Computed values

Crystal; Space group; Functional; Volume [Å3/atom]
Cd2 S1 Se1; R-3m; DFT-LDA; 20.7